Calculated properties

[r2SCAN+D3(BJ)] CuSn3O4 (I4mm) (remark: doubtful: the cell and its end members may not have kept one structure): enthalpy of mixing ΔH_mix from the P4/nmm end members SnO and CuO = 16.53 meV/atom